First-principles data

| crystal | system | functional | remark | relaxation contribution to the N 1s chemical shift with respect to the substrate peak [eV] |
|---|---|---|---|---|
| NH2/NH3-terminated GaN(0001) (3:1, one adsorbate on each top Ga atom) | surface N atom (bonded to 3 H and Ga; donating 2 H bonds to N, donating an H bond to O; 0.1 Å below the adsorbate-free surface's top heavy atom) beside reacted hexafluoroacetylacetone (enol) (split into C5HF6O2 (with no bond to the surface) and H (on N)), θ = 0.95 nm⁻² | r2SCAN ΔSCF on r2SCAN+rVV10 geometries | its lab check passed, but had no case like this; the slab has an unscreened polarization field; other products may be lower | 1.48 |